Si(111) surface with each topmost Si atom bonded to one H atom, etch step (*Si)GeH3 + HF(g) + H2O(g) → *SiH + GeH3F(g) + H2O(g) (HF breaking the last Ge-Si back bond, with H2O as the proton's relay), supercell cross-section 1.15 nm² by RPBE//r²SCAN+rVV10 (remark: r2SCAN+rVV10 missed its lab check on barriers; the saddle covers only part of the step) → activation energy from the adsorbed state 1.97 eV, transition-state energy relative to the separated reactants 1.76 eV, activation energy of the reverse reaction starting from the adsorbed products 1.89 eV
amorphous SiO2 with 4.1 OH per nm², reaction AsH3 → AsH2* + H* (with the H going to the surface's O, opening one of the surface's Si-O bonds), 1.45 nm² cell by rev-vdW-DF2//r²SCAN+rVV10 (remark: r2SCAN+rVV10 missed its lab check on barriers; one patch of a glass that a learned potential made; the slab has a lower form) → activation barrier from the adsorbed state 2.16 eV, transition-state energy relative to the separated reactants 1.76 eV